{"formula": "HfZrO4", "sg": "Cmmm", "case": "Rh on Hf's site", "xc": "r2SCAN with HSE06 band edges", "remark": "such peaks were too low in GaN", "emission maximum assuming radiative electron capture by a center of charge 0 [eV]": 2.62}